Simulation summary

PBEsol+U gives CaV$_2$O$_5$ (Pmmn) a magnetic moment of 0.0 μB/atom.